We ran HSE06 + transition-state theory with a kT/h prefactor on near-interface regular Hf–O bond, a-HfO2 on a-SiO2 (2.1 Å into the amorphous HfO2 from interface 1, total charge 0, reaction: Hf-O + HF → Hf-F + H-O) (remark: one path at one site in one model; not checked against measurements) and found that its log10 kf (kf in s⁻¹, ZPE-corrected) at 125 °C is -2.1 and its log10 kf (kf in s⁻¹, ZPE-corrected) at 400 °C is 4.2.
We ran PBEsol on the band of the antisymmetric deformation of CH3 bonded to N (8 modes per cell) at the reacting site after the step N-H* + HfCp(NMe2)3 → N-Hf(C5H5)(NMe2)2* + HNMe2 on β-Si3N4(0001) surface terminated with 6.0 NH2 and 6.0 NH per nm² (lateral cell size 1.5 nm²) (remark: such values missed their lab check in r2SCAN+rVV10; the product may have lower forms) and found that its intensity-weighted mean harmonic frequency is 1411 cm⁻¹.